DFT (LDA) gives SiO2 in I41/amd an energy relative to the P41212 structure of 73.61 meV/atom.